Crystal  Symmetry  Theory  Result
Nb4AuC2  Cmcm, no. 63  r2SCAN  CIE 1976 lightness 77; CIE 1976 a* coordinate 2; CIE b* 4; CIE 1976 a,b chroma 4
Ba3Sc(CO3)F7  Cmcm, no. 63  r2SCAN  elastic stiffness C11 105 GPa; elastic stiffness C12 62.0 GPa; elastic stiffness C13 41.2 GPa; elastic stiffness C22 87.0 GPa; elastic stiffness C23 52.6 GPa; elastic stiffness C33 78.3 GPa